Calculated properties

stibnite Sb2S3 (Pnma) | rev-vdW-DF2 | formation enthalpy -0.39 eV per atom; vs experiment: formation enthalpy = -36 kcal/mol (298 K)
Zr6InBi (Pm-3) | r2SCAN | formation enthalpy -0.28 eV per atom
C16H12Se2 (P21) | LDA (remark: doubtful: it includes the strain energy of another functional's geometry) | formation enthalpy 0.04 eV per atom
SnMoS2Se2 (C2/m) | LDA (remark: doubtful: it includes the strain energy of another functional's geometry) | formation enthalpy -0.42 eV per atom
Cd2Al3GaTe8 (C2) | mBEEF (remark: doubtful: it includes the strain energy of another functional's geometry) | formation enthalpy -0.55 eV per atom
Y5N3O3 (Pmm2) | r2SCAN | formation enthalpy -2.48 eV per atom
InAl2NAsP (Pm) | PBEsol | formation enthalpy -0.37 eV per atom
Sc2NbSb (P4/mmm) | RPA@r2SCAN | formation enthalpy -0.40 eV per atom